First-principles data

crystal, space group, case, method, lowest optical phonon at the zone centre (negative if imaginary) [cm⁻¹]
Hg4S2SeTe, Cm, on the lattice of Pb4S2SeTe, PET-OMAD-S (machine-learned potential), -100.7